Computed values

When Sc_{Si}-F_{i} in 4H-SiC (4H polytype, charge -2, on the Si site with 4 C at 1.88 to 1.89 Å, atom: Sc with 4 C at 2.13 to 2.18 Å and 1 F at 2.21 Å, part of the defect) is calculated with HSE06 ΔSCF on r2SCAN geometries (remark: such values missed their lab check, which had only other elements), the core-level Sc 2p binding-energy shift (relative to Sc on Si's site at charge -1) is -0.37 eV.
We ran HSE06 ΔSCF on r2SCAN geometries on Sc_{Ga}-Sn_{Ga} in wurtzite GaN (space group P63mc) (charge +1, atom: Sc with 4 N at 2.04 to 2.10 Å, part of the defect) (remark: such values missed their lab check, which had only other elements) and found that its core-level Sc 2p binding-energy shift (relative to Sc on Ga's site at charge 0) is 0.46 eV.
When Zr on Sc's site next to a vacancy of O in cubic Sc2O3 (space group Ia-3) (charge +1, on the Sc site with 6 O at 2.08 to 2.16 Å, atom: Sc with 5 O at 2.06 to 2.14 Å, 2.1 Å from the defect) is calculated with PBEsol ΔSCF on r2SCAN geometries (remark: such values missed their lab check, which had only other elements), the core-level Sc 2p binding-energy shift (relative to the same site in the perfect crystal) is -0.40 eV and the core-level Sc 2p binding-energy shift (relative to the mean over Sc's sites in the perfect crystal) is -0.42 eV.
When Sc_{Hf}-H_{i} in monoclinic HfO2 (space group P21/c) (charge 0, atom: Sc with 7 O at 2.10 to 2.21 Å and 1 H at 2.23 Å, part of the defect) is calculated with r2SCAN ΔSCF (remark: such values missed their lab check, which had only other elements), the core-level Sc 2p binding-energy shift (relative to Sc on Hf's site at charge -1) is 0.34 eV, the initial-state part of the Sc 2p shift (relative to Sc on Hf's site at charge -1) is 0.35 eV and the final-state (screening) part of the Sc 2p shift (relative to Sc on Hf's site at charge -1) is -0.01 eV.